DFT results

| Formula | Functional | Work of separation (WoS) [J/m^2] | Minimum interfacial distance [Å] | Interfacial dipole [eV] |
|---|---|---|---|---|
| cubic CdS (110) grown on tetragonal BaHCl (101) | r2SCAN+rVV10 | 0.63 | 1.85 | 0.76 |